Calculated properties

formula  space group  case  method  result
monoclinic thulium tantalum germanide Tm<sub>2</sub>Ta<sub>3</sub>Ge<sub>4</sub>  P2<sub>1</sub>/c  -  r2SCAN  ω<sub>p</sub>,mid/ω<sub>p</sub>,max (principal values) 0.92; α<sub>sol</sub> (flat surface) 49 %; visible light transmission (VLT) at 200 nm film thickness 0.00 %; Q<sub>LSP</sub> (−ε′/ε″) at 555 nm 0.00; optical reflectivity at a wavelength of 555 nm 47 %; reflectance contrast between polarisations at 555 nm 1 points
V5Al2C3  R-3m  (01-12) surface  r2SCAN  specific surface energy 2.24 J/m²
tetragonal lanthanum zinc oxide La<sub>4</sub>Zn<sub>2</sub>O  I4/mmm  -  r2SCAN  avg. imaginary dielectric constant from band-to-band transitions (800–2500 nm) 32.0; ⟨σ<sub>abs</sub>⟩/V over the 700–1350 nm band for a small sphere in H₂O 4.9 μm² per μm³; ⟨σ<sub>abs</sub>⟩/V over the 400–700 nm band for a small sphere in H₂O 21.5 μm² per μm³
orthorhombic magnesium titanium oxide MgTi<sub>2</sub>O<sub>4</sub>  Cmcm  (001) surface plane  r2SCAN+rVV10  work function Φ 2.91 eV
orthorhombic barium lanthanum copper telluride BaLaCuTe<sub>3</sub>  Pnma  -  DD-RSH-CAM with spin-orbit coupling  theoretical E<sub>g</sub>^dir − E<sub>g</sub> (DD-RSH-CAM) 0.00 eV
BaZr2O5  Cmcm  (021) surface  r2SCAN  specific surface energy 0.89 J/m²
tetragonal holmium titanium germanide HoTiGe  P4/nmm  -  r2SCAN  crystallographic density D<sub>x</sub> 7.64 g/cm3; total DOS at the Fermi energy 0.38 per eV per atom
tetragonal La-Hf-Rh compound LaHfRh  P4/nmm  -  the Boltzmann equation for a metal (on r2SCAN's electron-phonon coupling, with PBEsol's spin-orbit correction)  conduction-electron mean free path at 300 K calculated with r2SCAN plus any correction for spin-orbit interaction 3.1 nm; phonon-limited electrical resistivity at 300 K 40.25 uOhm cm; electrical resistivity of a square nanowire 8 nm wide at 300 K (r2SCAN, with any SOC correction) 37.1 uOhm cm; Drude momentum relaxation time of electrons at 300 K in r2SCAN, with any spin-orbit coupling correction included 6.6 fs; resistivity along the most resistive direction divided by that along the least resistive (r²SCAN, any spin-orbit correction included) 1.75; ρ<sub>ph</sub>(300 K) along the best-conducting direction (r2SCAN, SOC-corrected where applicable) 28.74 uOhm cm